First-principles data

r2SCAN-L run on copper cobalt silicide (Cu3Co4Si) (space group #139) (remark: doubtful: it relaxed to a cell whose proportions differ from the given one's by over 8%) finished: enthalpy of formation = 0.1 eV/atom
GW (G0W0@r2SCAN) run on Al8P7As (space group Fmm2) finished: theoretical Eg (direct) = 2.386 eV
r2SCAN run on Au2GaSn2 (space group Cmc21), +2.4% uniaxial strain along [010] finished: density of states within about 0.2 eV of the Fermi energy = 0.244 states/eV per atom, strain-induced change in total energy = 2.953 meV per atom, uniaxial stress (+ tensile, − compressive) = 1.615 GPa
PET-OMat-S (machine-learned potential) run on magnesium zinc telluride (MgZn6Te7) (space group #160), +1.5% biaxial strain in the (11-20) plane finished: strain-induced change in total energy = 3.138 meV per atom, mean in-plane stress σ∥ (positive = tensile) = 1.116 GPa
r2SCAN run on yttrium sulfide (Y5S6) (space group #12) finished: density of states within about 0.4 eV of the Fermi energy = 0.351 states/eV per atom
r2SCAN run on beryllium copper tin telluride (BeCu2SnTe4) (space group #82) finished: length of lattice vector a = 6.023 Å, lattice constant c = 11.94 Å, theoretical density = 5.866 g/cm3, average distance from each atom to its closest neighbor = 2.539 Å
HISS run on Hf-Cd-Al compound Hf5Cd4Al (space group #123) finished: atomic volume = 21 Å³/atom
vdW-DF2 run on ordered AgAl0.5Ga0.5O2 (space group #12) finished: electron effective mass m* = 0.41 m_e